(010) η2-CuAl surface (C2/m)
functional: r2SCAN
remark: on (010), nearest to Al, at a higher saddle than the lowest, with the bond at 1.17 Å
r2SCAN saddle-point energy for N2 dissociation: 1.061 eV

(001) tetragonal Y6In3O2 surface (I4/mmm)
functional: r2SCAN
remark: on (001), next to In and Y, at a higher saddle than the lowest, with the bond at 1.29 Å
r2SCAN saddle-point energy for N2 dissociation: 0.347 eV

Ti4Ge3Si (P21/m), (014) surface
functional: r2SCAN
remark: on (014), next to Si and Ti, at a higher saddle than the lowest, with the bond at 1.26 Å
r2SCAN saddle-point energy for N2 dissociation: 0.594 eV

(10-14) rhombohedral Hf2CN surface (R-3m)
functional: r2SCAN
remark: on (10−14), next to C and Hf, at a higher saddle than the lowest, with the bond at 1.30 Å
r2SCAN saddle-point energy for N2 dissociation: 1.799 eV

(100) tetragonal HfCu4Al8 surface (I4/mmm)
functional: r2SCAN
remark: on the HfAl4 side of (100), nearest to Al and Hf, at a higher saddle than the lowest, with the bond at 1.23 Å
r2SCAN saddle-point energy for N2 dissociation: 0.568 eV

(121) orthorhombic Ho2AlSi2 surface (Immm)
functional: r2SCAN
remark: on (121), next to Ho and Si, at a higher saddle than the lowest, with the bond at 1.93 Å
r2SCAN saddle-point energy for N2 dissociation: 0.531 eV